Relaxed structures from a DFT study of MeOH adsorbed on bare tetragonal W2N(001), of the β-Mo2N type

They can include metastable forms and reference structures, such as a clean host or a free molecule. Learned potentials proposed many of the starting structures, and made any amorphous part.

A slab (CH4N32OW64), relaxed in r2SCAN+rVV10 with the first 48 atoms held:
102
Lattice="12.1025 0 0 0 12.1025 0 0 0 23" pbc="T T F"
W 3.026 0 5
W 9.077 0 5
W 0 3.026 5
W 6.051 3.026 5
W 3.026 6.051 5
W 9.077 6.051 5
W 0 9.077 5
W 6.051 9.077 5
N 4.538 1.513 5.143
N 10.59 1.513 5.143
N 1.513 4.538 5.143
N 7.564 4.538 5.143
N 4.538 7.564 5.143
N 10.59 7.564 5.143
N 1.513 10.59 5.143
N 7.564 10.59 5.143
W 0 0 5.286
W 6.051 0 5.286
W 3.026 3.026 5.286
W 9.077 3.026 5.286
W 0 6.051 5.286
W 6.051 6.051 5.286
W 3.026 9.077 5.286
W 9.077 9.077 5.286
W 1.513 1.513 6.96
W 7.564 1.513 6.96
W 4.538 4.538 6.96
W 10.59 4.538 6.96
W 1.513 7.564 6.96
W 7.564 7.564 6.96
W 4.538 10.59 6.96
W 10.59 10.59 6.96
N 3.026 0 7.103
N 9.077 0 7.103
N 0 3.026 7.103
N 6.051 3.026 7.103
N 3.026 6.051 7.103
N 9.077 6.051 7.103
N 0 9.077 7.103
N 6.051 9.077 7.103
W 4.538 1.513 7.246
W 10.59 1.513 7.246
W 1.513 4.538 7.246
W 7.564 4.538 7.246
W 4.538 7.564 7.246
W 10.59 7.564 7.246
W 1.513 10.59 7.246
W 7.564 10.59 7.246
N 4.534 10.592 9.035
W 0.003 0.002 9.142
N 1.514 1.511 9.081
N 7.557 1.505 9.077
W 3.025 3.022 9.143
W 9.072 3.02 9.149
N 4.54 4.539 9.073
N 10.59 4.538 9.081
W 0.007 6.057 9.149
W 6.058 6.056 9.135
N 1.519 7.571 9.076
N 7.561 7.567 9.081
W 3.037 9.089 9.128
W 9.07 9.071 9.14
N 10.588 10.588 9.074
W 6.038 12.09 9.129
W 9.083 0.005 9.34
W 0 3.028 9.345
W 6.053 3.027 9.341
W 3.018 6.043 9.34
W 9.078 6.05 9.346
W 12.099 9.074 9.341
W 6.04 9.09 9.354
W 3.038 12.094 9.355
W 4.554 1.521 10.983
W 10.598 1.511 10.982
W 1.515 4.53 10.984
W 7.56 4.547 10.982
W 4.527 7.544 10.981
W 10.581 7.568 10.983
W 1.5 10.573 10.979
W 7.579 10.604 10.981
W 1.525 1.503 11.086
W 7.599 1.548 11.083
W 4.531 4.534 11.079
W 10.587 4.542 11.085
W 1.482 7.531 11.084
W 7.543 7.585 11.092
W 4.549 10.588 11.12
W 10.598 10.595 11.08
N 6.07 0.02 11.304
N 6.051 6.042 11.337
N 3.016 9.063 11.3
N 9.083 9.08 11.343
N 0.002 0.002 11.354
N 3.026 3.024 11.355
N 9.093 3.039 11.372
N 12.09 6.038 11.369
O 4.719 10.433 13.32
H 5.236 9.623 13.456
H 2.913 9.619 13.994
H 3.073 11.396 14.021
C 3.582 10.454 14.212
H 3.937 10.412 15.241

A slab (CH4N32OW64), relaxed in r2SCAN+rVV10 with the first 48 atoms held:
102
Lattice="12.1025 0 0 0 12.1025 0 0 0 23" pbc="T T F"
W 3.026 0 5
W 9.077 0 5
W 0 3.026 5
W 6.051 3.026 5
W 3.026 6.051 5
W 9.077 6.051 5
W 0 9.077 5
W 6.051 9.077 5
N 4.538 1.513 5.143
N 10.59 1.513 5.143
N 1.513 4.538 5.143
N 7.564 4.538 5.143
N 4.538 7.564 5.143
N 10.59 7.564 5.143
N 1.513 10.59 5.143
N 7.564 10.59 5.143
W 0 0 5.286
W 6.051 0 5.286
W 3.026 3.026 5.286
W 9.077 3.026 5.286
W 0 6.051 5.286
W 6.051 6.051 5.286
W 3.026 9.077 5.286
W 9.077 9.077 5.286
W 1.513 1.513 6.96
W 7.564 1.513 6.96
W 4.538 4.538 6.96
W 10.59 4.538 6.96
W 1.513 7.564 6.96
W 7.564 7.564 6.96
W 4.538 10.59 6.96
W 10.59 10.59 6.96
N 3.026 0 7.103
N 9.077 0 7.103
N 0 3.026 7.103
N 6.051 3.026 7.103
N 3.026 6.051 7.103
N 9.077 6.051 7.103
N 0 9.077 7.103
N 6.051 9.077 7.103
W 4.538 1.513 7.246
W 10.59 1.513 7.246
W 1.513 4.538 7.246
W 7.564 4.538 7.246
W 4.538 7.564 7.246
W 10.59 7.564 7.246
W 1.513 10.59 7.246
W 7.564 10.59 7.246
N 4.536 10.594 9.036
W 0.003 0.001 9.143
N 1.515 1.512 9.081
N 7.557 1.506 9.076
W 3.024 3.023 9.142
W 9.071 3.019 9.149
N 4.54 4.54 9.074
N 10.59 4.538 9.081
W 0.006 6.057 9.149
W 6.057 6.058 9.141
N 1.52 7.571 9.077
N 7.561 7.567 9.081
W 3.038 9.09 9.129
W 9.073 9.07 9.135
N 10.589 10.588 9.073
W 6.039 12.091 9.128
W 9.085 0.008 9.339
W 6.055 3.029 9.341
W 12.1 3.026 9.345
W 3.021 6.046 9.341
W 9.078 6.05 9.346
W 12.101 9.075 9.341
W 6.038 9.088 9.354
W 3.034 12.09 9.355
W 4.555 1.526 10.98
W 10.598 1.511 10.984
W 1.515 4.53 10.982
W 7.56 4.547 10.983
W 4.525 7.549 10.981
W 10.581 7.568 10.982
W 1.505 10.574 10.983
W 7.584 10.602 10.981
W 1.523 1.501 11.086
W 7.597 1.543 11.084
W 4.533 4.53 11.08
W 10.587 4.542 11.085
W 1.478 7.529 11.083
W 7.543 7.586 11.092
W 4.54 10.58 11.121
W 10.594 10.597 11.079
N 6.065 0.01 11.3
N 6.048 6.046 11.343
N 3.006 9.058 11.304
N 9.086 9.078 11.337
N 0.002 0 11.354
N 3.023 3.023 11.354
N 9.091 3.038 11.369
N 12.089 6.035 11.372
O 4.692 10.411 13.321
H 5.489 9.876 13.458
H 5.546 0.097 13.993
H 3.766 12.081 14.019
C 4.696 11.55 14.211
H 4.729 11.195 15.241

A slab (CH4N32OW64), relaxed in r2SCAN+rVV10 with the first 48 atoms held:
102
Lattice="12.1025 0 0 0 12.1025 0 0 0 23" pbc="T T F"
W 3.026 0 5
W 9.077 0 5
W 0 3.026 5
W 6.051 3.026 5
W 3.026 6.051 5
W 9.077 6.051 5
W 0 9.077 5
W 6.051 9.077 5
N 4.538 1.513 5.143
N 10.59 1.513 5.143
N 1.513 4.538 5.143
N 7.564 4.538 5.143
N 4.538 7.564 5.143
N 10.59 7.564 5.143
N 1.513 10.59 5.143
N 7.564 10.59 5.143
W 0 0 5.286
W 6.051 0 5.286
W 3.026 3.026 5.286
W 9.077 3.026 5.286
W 0 6.051 5.286
W 6.051 6.051 5.286
W 3.026 9.077 5.286
W 9.077 9.077 5.286
W 1.513 1.513 6.96
W 7.564 1.513 6.96
W 4.538 4.538 6.96
W 10.59 4.538 6.96
W 1.513 7.564 6.96
W 7.564 7.564 6.96
W 4.538 10.59 6.96
W 10.59 10.59 6.96
N 3.026 0 7.103
N 9.077 0 7.103
N 0 3.026 7.103
N 6.051 3.026 7.103
N 3.026 6.051 7.103
N 9.077 6.051 7.103
N 0 9.077 7.103
N 6.051 9.077 7.103
W 4.538 1.513 7.246
W 10.59 1.513 7.246
W 1.513 4.538 7.246
W 7.564 4.538 7.246
W 4.538 7.564 7.246
W 10.59 7.564 7.246
W 1.513 10.59 7.246
W 7.564 10.59 7.246
N 1.51 7.568 9.035
N 1.514 1.515 9.074
N 7.564 1.513 9.081
W 3.031 3.032 9.141
W 9.083 3.031 9.149
N 4.536 4.541 9.081
N 10.597 4.546 9.077
W 6.047 6.045 9.135
W 0.013 6.065 9.129
N 7.564 7.563 9.072
W 3.013 9.066 9.128
W 9.08 9.078 9.143
N 4.531 10.583 9.076
N 10.591 10.589 9.08
W 6.045 12.096 9.149
W 12.101 12.1 9.142
W 3.029 0.004 9.341
W 9.075 0 9.345
W 6.052 3.025 9.346
W 12.098 3.02 9.341
W 9.075 6.049 9.341
W 6.059 9.084 9.339
W 3.012 6.063 9.354
W 0.008 9.064 9.355
W 4.535 1.521 10.983
W 10.591 1.504 10.982
W 1.499 4.524 10.981
W 7.556 4.542 10.982
W 10.581 7.549 10.983
W 4.558 7.576 10.982
W 1.53 10.603 10.979
W 7.573 10.588 10.984
W 1.508 1.504 11.081
W 7.561 1.516 11.085
W 10.555 4.503 11.083
W 4.518 4.56 11.092
W 1.514 7.553 11.12
W 7.568 7.571 11.079
W 4.572 10.62 11.084
W 10.599 10.578 11.086
N 3.022 3.02 11.344
N 12.082 6.032 11.304
N 6.06 6.052 11.337
N 3.039 9.086 11.3
N 6.065 0.012 11.369
N 9.063 3.01 11.372
N 9.078 9.077 11.354
N 12.1 12.1 11.354
O 1.663 7.386 13.32
H 2.472 6.871 13.461
H 0.692 9.031 14.016
H 2.468 9.195 13.997
C 1.634 8.524 14.211
H 1.672 8.17 15.241

A slab (CH4N32OW64), relaxed in r2SCAN+rVV10 with the first 48 atoms held:
102
Lattice="12.1025 0 0 0 12.1025 0 0 0 23" pbc="T T F"
W 3.026 0 5
W 9.077 0 5
W 0 3.026 5
W 6.051 3.026 5
W 3.026 6.051 5
W 9.077 6.051 5
W 0 9.077 5
W 6.051 9.077 5
N 4.538 1.513 5.143
N 10.59 1.513 5.143
N 1.513 4.538 5.143
N 7.564 4.538 5.143
N 4.538 7.564 5.143
N 10.59 7.564 5.143
N 1.513 10.59 5.143
N 7.564 10.59 5.143
W 0 0 5.286
W 6.051 0 5.286
W 3.026 3.026 5.286
W 9.077 3.026 5.286
W 0 6.051 5.286
W 6.051 6.051 5.286
W 3.026 9.077 5.286
W 9.077 9.077 5.286
W 1.513 1.513 6.96
W 7.564 1.513 6.96
W 4.538 4.538 6.96
W 10.59 4.538 6.96
W 1.513 7.564 6.96
W 7.564 7.564 6.96
W 4.538 10.59 6.96
W 10.59 10.59 6.96
N 3.026 0 7.103
N 9.077 0 7.103
N 0 3.026 7.103
N 6.051 3.026 7.103
N 3.026 6.051 7.103
N 9.077 6.051 7.103
N 0 9.077 7.103
N 6.051 9.077 7.103
W 4.538 1.513 7.246
W 10.59 1.513 7.246
W 1.513 4.538 7.246
W 7.564 4.538 7.246
W 4.538 7.564 7.246
W 10.59 7.564 7.246
W 1.513 10.59 7.246
W 7.564 10.59 7.246
N 1.508 1.511 9.037
W 0.007 0.009 9.128
N 7.563 1.512 9.074
W 3.01 3.01 9.149
W 9.081 3.027 9.142
N 4.53 4.53 9.081
N 10.592 4.536 9.079
W -0.001 6.047 9.141
W 6.048 6.047 9.148
N 1.513 7.563 9.073
N 7.566 7.565 9.08
W 3.03 9.08 9.136
W 9.086 9.085 9.149
N 4.537 10.592 9.079
N 10.595 10.596 9.075
W 6.047 12.098 9.14
W 9.076 -0.001 9.342
W 6.054 3.029 9.341
W 3.028 6.053 9.342
W 9.076 6.053 9.344
W 6.052 9.075 9.345
W 12.1 9.075 9.341
W 3.014 0.014 9.355
W 0.013 3.017 9.356
W 4.561 1.525 10.981
W 10.572 1.494 10.979
W 7.57 4.535 10.982
W 1.525 4.561 10.982
W 4.535 7.571 10.983
W 10.592 7.554 10.983
W 1.496 10.57 10.983
W 7.555 10.592 10.983
W 1.535 1.529 11.117
W 7.57 1.518 11.081
W 10.594 4.535 11.085
W 4.568 4.568 11.087
W 1.511 7.57 11.08
W 7.561 7.564 11.084
W 4.528 10.6 11.086
W 10.565 10.56 11.086
N 6.056 0.001 11.347
N 3.045 3.049 11.338
N 3.027 9.075 11.343
N 12.101 12.101 11.308
N 9.079 3.028 11.354
N 0.002 6.053 11.352
N 6.065 6.063 11.368
N 9.066 9.065 11.364
O 1.415 1.449 13.324
H 0.947 0.625 13.526
H 3.304 0.827 13.959
H 2.969 2.58 13.998
C 2.559 1.593 14.194
H 2.228 1.518 15.229

A slab (CH4N32OW64), relaxed in r2SCAN+rVV10 with the first 48 atoms held:
102
Lattice="12.1025 0 0 0 12.1025 0 0 0 23" pbc="T T F"
W 3.026 0 5
W 9.077 0 5
W 0 3.026 5
W 6.051 3.026 5
W 3.026 6.051 5
W 9.077 6.051 5
W 0 9.077 5
W 6.051 9.077 5
N 4.538 1.513 5.143
N 10.59 1.513 5.143
N 1.513 4.538 5.143
N 7.564 4.538 5.143
N 4.538 7.564 5.143
N 10.59 7.564 5.143
N 1.513 10.59 5.143
N 7.564 10.59 5.143
W 0 0 5.286
W 6.051 0 5.286
W 3.026 3.026 5.286
W 9.077 3.026 5.286
W 0 6.051 5.286
W 6.051 6.051 5.286
W 3.026 9.077 5.286
W 9.077 9.077 5.286
W 1.513 1.513 6.96
W 7.564 1.513 6.96
W 4.538 4.538 6.96
W 10.59 4.538 6.96
W 1.513 7.564 6.96
W 7.564 7.564 6.96
W 4.538 10.59 6.96
W 10.59 10.59 6.96
N 3.026 0 7.103
N 9.077 0 7.103
N 0 3.026 7.103
N 6.051 3.026 7.103
N 3.026 6.051 7.103
N 9.077 6.051 7.103
N 0 9.077 7.103
N 6.051 9.077 7.103
W 4.538 1.513 7.246
W 10.59 1.513 7.246
W 1.513 4.538 7.246
W 7.564 4.538 7.246
W 4.538 7.564 7.246
W 10.59 7.564 7.246
W 1.513 10.59 7.246
W 7.564 10.59 7.246
W 6.049 0.003 9.139
N 1.513 1.505 9.075
N 7.561 1.512 9.076
W 3.027 3.022 9.14
W 9.074 3.027 9.141
N 4.537 4.536 9.076
N 10.589 4.541 9.076
W 6.053 6.049 9.14
W 12.1 6.055 9.141
N 1.512 7.572 9.075
N 7.566 7.564 9.076
W 9.08 9.073 9.14
N 4.532 10.592 9.072
N 10.598 10.587 9.073
W 3.022 9.082 9.151
W 0.01 12.097 9.155
W 9.08 0.005 9.339
W 6.053 3.029 9.347
W 12.096 3.024 9.339
W 3.03 6.055 9.339
W 9.075 6.05 9.347
W 6.048 9.072 9.338
W 3.03 0.006 9.352
W 12.096 9.071 9.352
W 4.538 1.511 10.985
W 10.588 1.517 10.991
W 1.512 4.538 10.982
W 7.563 4.538 10.989
W 4.542 7.56 10.988
W 10.588 7.562 10.983
W 1.517 10.586 11.006
W 7.563 10.59 10.982
W 7.567 1.512 11.084
W 1.51 1.564 11.083
W 4.533 4.542 11.083
W 10.596 4.537 11.084
W 1.519 7.521 11.079
W 7.561 7.572 11.083
W 4.578 10.582 11.076
W 10.539 10.602 11.078
N 12.091 0.011 11.343
N 6.055 6.049 11.349
N 3.038 9.062 11.338
N 6.059 0.005 11.356
N 3.034 3.036 11.358
N 9.075 3.03 11.35
N 12.097 6.045 11.363
N 9.071 9.071 11.361
O 1.405 10.637 13.233
H 0.927 11.461 13.41
H 2.976 9.549 13.943
H 3.266 11.313 13.9
C 2.537 10.527 14.121
H 2.187 10.602 15.151

A slab (CH4N32OW64), relaxed in rev-vdW-DF2 with the first 48 atoms held:
102
Lattice="12.1522 0 0 0 12.1522 0 0 0 23.0943" pbc="T T F"
W 3.038 0 5.02
W 9.114 0 5.02
W 0 3.038 5.02
W 6.076 3.038 5.02
W 3.038 6.076 5.02
W 9.114 6.076 5.02
W 0 9.114 5.02
W 6.076 9.114 5.02
N 4.557 1.519 5.164
N 10.633 1.519 5.164
N 1.519 4.557 5.164
N 7.595 4.557 5.164
N 4.557 7.595 5.164
N 10.633 7.595 5.164
N 1.519 10.633 5.164
N 7.595 10.633 5.164
W 0 0 5.308
W 6.076 0 5.308
W 3.038 3.038 5.308
W 9.114 3.038 5.308
W 0 6.076 5.308
W 6.076 6.076 5.308
W 3.038 9.114 5.308
W 9.114 9.114 5.308
W 1.519 1.519 6.989
W 7.595 1.519 6.989
W 4.557 4.557 6.989
W 10.633 4.557 6.989
W 1.519 7.595 6.989
W 7.595 7.595 6.989
W 4.557 10.633 6.989
W 10.633 10.633 6.989
N 3.038 0 7.132
N 9.114 0 7.132
N 0 3.038 7.132
N 6.076 3.038 7.132
N 3.038 6.076 7.132
N 9.114 6.076 7.132
N 0 9.114 7.132
N 6.076 9.114 7.132
W 4.557 1.519 7.276
W 10.633 1.519 7.276
W 1.519 4.557 7.276
W 7.595 4.557 7.276
W 4.557 7.595 7.276
W 10.633 7.595 7.276
W 1.519 10.633 7.276
W 7.595 10.633 7.276
N 1.52 1.517 9.123
N 7.59 1.514 9.119
N 4.558 4.557 9.116
N 10.633 4.557 9.122
N 1.524 7.6 9.118
N 7.592 7.598 9.123
N 4.553 10.636 9.08
N 10.632 10.632 9.117
W 0.003 0.002 9.181
W 3.037 3.035 9.182
W 9.11 3.033 9.187
W 0.006 6.081 9.186
W 6.082 6.079 9.176
W 3.047 9.124 9.172
W 9.108 9.109 9.181
W 6.066 12.143 9.169
W 9.119 0.004 9.384
W 0 3.039 9.389
W 6.078 3.039 9.385
W 3.031 6.068 9.383
W 9.115 6.076 9.39
W 6.066 9.126 9.396
W 12.149 9.111 9.385
W 3.05 12.144 9.397
W 4.57 1.526 11.044
W 10.641 1.518 11.044
W 1.52 4.55 11.046
W 7.593 4.564 11.044
W 4.549 7.576 11.042
W 10.627 7.597 11.046
W 1.506 10.62 11.04
W 7.609 10.645 11.041
W 1.529 1.51 11.14
W 7.624 1.547 11.136
W 4.551 4.552 11.133
W 10.63 4.559 11.138
W 1.495 7.568 11.137
W 7.576 7.613 11.146
W 10.64 10.636 11.134
W 4.566 10.627 11.173
N 6.091 0.017 11.346
N 3.028 9.101 11.35
N 0.001 0.002 11.393
N 3.038 3.037 11.394
N 9.127 3.048 11.408
N 6.075 6.067 11.379
N 12.142 6.065 11.406
N 9.118 9.117 11.385
O 4.77 10.451 13.375
H 5.264 9.61 13.493
H 2.938 9.705 14.101
H 3.174 11.487 14.125
C 3.652 10.517 14.302
H 4.037 10.458 15.329

A slab (CH4N32OW64), relaxed in vdW-DF2 with the first 48 atoms held:
102
Lattice="12.4571 0 0 0 12.4571 0 0 0 23.6739" pbc="T T F"
W 3.115 0 5.146
W 9.343 0 5.146
W 0 3.115 5.146
W 6.228 3.115 5.146
W 3.115 6.228 5.146
W 9.343 6.228 5.146
W 0 9.343 5.146
W 6.228 9.343 5.146
N 4.671 1.557 5.294
N 10.9 1.557 5.294
N 1.557 4.671 5.294
N 7.786 4.671 5.294
N 4.671 7.786 5.294
N 10.9 7.786 5.294
N 1.557 10.9 5.294
N 7.786 10.9 5.294
W 0 0 5.441
W 6.228 0 5.441
W 3.115 3.115 5.441
W 9.343 3.115 5.441
W 0 6.228 5.441
W 6.228 6.228 5.441
W 3.115 9.343 5.441
W 9.343 9.343 5.441
W 1.557 1.557 7.164
W 7.786 1.557 7.164
W 4.671 4.671 7.164
W 10.9 4.671 7.164
W 1.557 7.786 7.164
W 7.786 7.786 7.164
W 4.671 10.9 7.164
W 10.9 10.9 7.164
N 3.115 0 7.311
N 9.343 0 7.311
N 0 3.115 7.311
N 6.228 3.115 7.311
N 3.115 6.228 7.311
N 9.343 6.228 7.311
N 0 9.343 7.311
N 6.228 9.343 7.311
W 4.671 1.557 7.458
W 10.9 1.557 7.458
W 1.557 4.671 7.458
W 7.786 4.671 7.458
W 4.671 7.786 7.458
W 10.9 7.786 7.458
W 1.557 10.9 7.458
W 7.786 10.9 7.458
W 0.009 0.006 9.343
W 6.24 0.012 9.29
W 6.236 6.237 9.326
N 4.687 10.923 9.345
N 1.56 1.556 9.363
N 7.781 1.553 9.36
W 3.108 3.113 9.416
W 9.339 3.108 9.42
N 4.686 4.683 9.359
N 10.904 4.676 9.361
W 12.454 6.224 9.363
N 1.564 7.791 9.364
N 7.781 7.787 9.366
W 9.34 9.333 9.418
W 3.124 9.354 9.434
N 10.908 10.91 9.359
W 9.352 0.005 9.675
W 6.226 3.116 9.678
W 12.446 3.103 9.68
W 3.094 6.201 9.673
W 9.333 6.219 9.681
W 6.188 9.333 9.689
W 12.44 9.33 9.672
W 3.106 12.418 9.69
W 4.75 1.489 11.313
W 10.965 1.489 11.336
W 1.495 4.724 11.335
W 7.715 4.738 11.332
W 4.732 7.687 11.332
W 10.954 7.724 11.332
W 1.468 10.951 11.332
W 7.721 10.979 11.306
W 1.643 1.616 11.443
W 7.897 1.671 11.442
W 4.553 4.547 11.441
W 10.822 4.599 11.44
W 1.589 7.813 11.437
W 10.797 10.801 11.438
W 7.856 7.897 11.451
W 4.543 10.756 11.477
N 6.218 12.447 11.509
N 6.221 6.207 11.556
N 12.438 6.209 11.631
N 12.441 12.446 11.588
N 3.05 9.277 11.725
N 3.09 3.088 11.755
N 9.363 3.13 11.754
N 9.336 9.338 11.752
O 4.851 10.699 13.737
H 5.343 9.879 13.934
H 3.352 11.866 14.534
H 3.037 10.111 14.659
C 3.787 10.895 14.752
H 4.248 10.89 15.738

A slab (CH4N32OW64), relaxed in RPBE with the first 48 atoms held:
102
Lattice="12.2417 0 0 0 12.2417 0 0 0 23.2645" pbc="T T F"
W 3.061 0 5.057
W 9.181 0 5.057
W 0 3.061 5.057
W 6.121 3.061 5.057
W 3.061 6.121 5.057
W 9.181 6.121 5.057
W 0 9.181 5.057
W 6.121 9.181 5.057
N 4.59 1.53 5.202
N 10.712 1.53 5.202
N 1.53 4.59 5.202
N 7.651 4.59 5.202
N 4.59 7.651 5.202
N 10.712 7.651 5.202
N 1.53 10.712 5.202
N 7.651 10.712 5.202
W 0 0 5.347
W 6.121 0 5.347
W 3.061 3.061 5.347
W 9.181 3.061 5.347
W 0 6.121 5.347
W 6.121 6.121 5.347
W 3.061 9.181 5.347
W 9.181 9.181 5.347
W 1.53 1.53 7.04
W 7.651 1.53 7.04
W 4.59 4.59 7.04
W 10.712 4.59 7.04
W 1.53 7.651 7.04
W 7.651 7.651 7.04
W 4.59 10.712 7.04
W 10.712 10.712 7.04
N 3.061 0 7.185
N 9.181 0 7.185
N 0 3.061 7.185
N 6.121 3.061 7.185
N 3.061 6.121 7.185
N 9.181 6.121 7.185
N 0 9.181 7.185
N 6.121 9.181 7.185
W 4.59 1.53 7.329
W 10.712 1.53 7.329
W 1.53 4.59 7.329
W 7.651 4.59 7.329
W 4.59 7.651 7.329
W 10.712 7.651 7.329
W 1.53 10.712 7.329
W 7.651 10.712 7.329
N 1.532 1.529 9.192
N 7.647 1.525 9.186
N 4.592 4.591 9.185
N 10.711 4.591 9.192
N 1.534 7.656 9.187
N 7.649 7.654 9.193
N 4.588 10.715 9.157
N 10.71 10.711 9.186
W 6.111 12.232 9.25
W 0.003 0.002 9.261
W 3.059 3.057 9.262
W 9.178 3.056 9.265
W 0.004 6.125 9.265
W 6.127 6.124 9.256
W 3.071 9.193 9.255
W 9.176 9.176 9.262
W 9.187 0.004 9.457
W 0.001 3.062 9.463
W 6.124 3.063 9.457
W 3.051 6.111 9.456
W 9.182 6.121 9.463
W 6.109 9.193 9.472
W 12.237 9.176 9.458
W 3.072 12.232 9.473
W 4.605 1.537 11.12
W 10.72 1.528 11.12
W 1.532 4.583 11.123
W 7.647 4.599 11.12
W 4.583 7.633 11.12
W 10.704 7.654 11.122
W 1.517 10.699 11.117
W 7.663 10.726 11.117
W 1.541 1.521 11.217
W 7.684 1.562 11.211
W 4.585 4.586 11.21
W 10.709 4.592 11.216
W 1.505 7.623 11.213
W 7.631 7.669 11.222
W 10.716 10.713 11.211
W 4.595 10.702 11.258
N 6.138 0.018 11.449
N 0 0.001 11.501
N 3.06 3.059 11.502
N 9.195 3.072 11.516
N 6.12 6.112 11.489
N 12.232 6.11 11.512
N 3.045 9.165 11.459
N 9.184 9.183 11.496
O 4.834 10.537 13.54
H 5.228 9.649 13.648
H 2.992 10.011 14.444
H 3.412 11.755 14.381
C 3.802 10.746 14.551
H 4.258 10.678 15.549
